* BaO4IBr (space group #41): SevenNet-l3i5 (machine-learned potential) (remark: doubtful: the cell and its end members may not have kept one structure) energy of mixing from BaO4Br2 and BaO4I2 in the Ccce structure -5.540 meV/atom
* Ba2O8IBr3 (space group C2): SOGGA (remark: doubtful: it includes the strain energy of another functional's geometry) energy of mixing from BaO4Br2 and BaO4I2 in the Ccce structure 1.251 meV/atom